Q: What does LMBJ give for SnCeO4 (P4/mmm) (ε_biax = -4.5% in the (001) plane, all other strains zero)?
A: The calculated smallest direct gap is 2.271 eV.

Task: estimate the PET-OMat-S (machine-learned potential) result for SnInAg10 (C2/m).
Answer: compression modulus 78 GPa

Task: estimate the HSEsol result for NaH2N (Pmmn).
Answer: calculated smallest direct gap 3.381 eV

Q: What does TM give for AlGa3P2As2 (Fmm2) (+1.8% shear, axes [010] and [001]) (remark: doubtful: the cell isn't fully relaxed)?
A: The calculated energy gap is 1.15 eV.

Q: What does r²SCAN+SOC give for Cu2GeS3 (Imm2) (-2.25% [010] uniaxial strain)?
A: The V/N is 18.1 A^3/atom.

Q: What does DFT (r2SCAN) give for GaBa2K2BO6 (Cm) (remark: doubtful: the cell and its end members may not have kept one structure)?
A: The ΔE_mix vs. C2/m KBaBO3 and C2/m KBaGaO3 is 29.89 meV/atom.

Task: estimate the hybrid DFT (HSE06) result for Sr2Ca2Cd2P2BiSb (Cm) (in the unit cell of Sr2Ca2Mg2P2BiSb) (remark: without LO-TO splitting).
Answer: highest phonon wavenumber at q = 0 (without LO–TO splitting) 256 cm-1

Task: estimate the MACE-MPA-0 (machine-learned potential) result for In2Zn2CdO6 (R3m) (10 GPa) (remark: without LO-TO splitting).
Answer: highest phonon wavenumber at q = 0 (without LO–TO splitting) 692 cm-1

Task: estimate the hybrid DFT (HSE06) result for Cd2BeO3 (Imm2) (-1.6% isotropic strain within the (001) plane).
Answer: calculated energy gap 1.95 eV

Q: What does optB88-vdW give for Au2MoTa (Cmmm) (in the unit cell of TaMoIr2)?
A: The electronic density of states near the Fermi level (within about 0.2 eV) is 0.909 states/eV per atom and the mean Fermi speed is 3.722 10⁵ m/s.

Q: What does revTPSS give for L10 CuAu (-2.4% [001] uniaxial strain) (remark: doubtful)?
A: The mean Fermi speed is 9.540 10⁵ m/s.

Task: estimate the EAM (force field) result for Au6Ag (P4/mmm).
Answer: V/N 18.1 A^3/atom